8-formula-unit perovskite CaTiO3 cell containing 1 Mg and 2 Nb in place of Ti atoms, lowest-energy config. found, stress = 0, SG P1, pseudocubic a ≤ b ≤ c / PBEsol on r2SCAN+rVV10 geometries (remark: not checked against measurements) / mean Born effective charge of Mg along a: 2.65 e / mean Born effective charge of Mg along b: 2.65 e / mean Born effective charge of Mg along c: 2.67 e / mean Born effective charge of Nb along a: 6.76 e / mean Born effective charge of Nb along b: 6.82 e / mean Born effective charge of Nb along c: 7.89 e